CF₂Br₂ / Quantum ESPRESSO (B86bPBE-XDM) / lattice energy: 32.1 kJ/mol
Li3Mg2SbTe2 (I-4m2) / r2SCAN / calculated energy band gap: 2.34 eV
tetragonal Ga₂CoFe (I4/mmm, tetragonal) / r2SCAN / E_f: -0.09 eV atom⁻¹
trigonal Ga₂LiTe₄ (P3̄m1, trigonal) / r2SCAN / net magnetic moment μ: 0.00 μ_B/atom